First-principles data

Ca3Ni4Sn2 (space group C2/m) / r²SCAN / D(EF) with spin-orbit interaction 0.57 per eV per atom
Bi2MgMnS4Cl2 (space group C2/m) / r2SCAN shifted to the HSE06 gap / static index of refraction (electronic only) 2.62 / high-frequency relative permittivity 6.87 / refractive index at 589 nm 2.84 / optical birefringence (λ → ∞) 0.302 / refractive-index anisotropy at 589 nm 0.411 / absorption threshold for vertical transitions at α = 1 μm⁻¹ 2.68 eV